First-principles data

Compound & Space group & Theory & Remark & Highest phonon wavenumber at q = 0 (without LO–TO splitting) [cm^-1] \\
\hline
monoclinic SrCuMnSe3 & P21/m & PBEsol & without LO-TO splitting & 237 \\